| Formula | Space group | Method | Theoretical largest gap near E<sub>F</sub> [eV] | Theoretical highest occupied to lowest unoccupied eigenvalue gap [eV] |
|---|---|---|---|---|
| Sr<sub>2</sub>B<sub>2</sub>S<sub>5</sub> | P1, No. 1 | HSE06 hybrid DFT | 3.729 | 3.729 |
| Zn<sub>3</sub>Se<sub>2</sub>Te | C222, No. 21 | HSE06 hybrid DFT | 2.098 | 2.098 |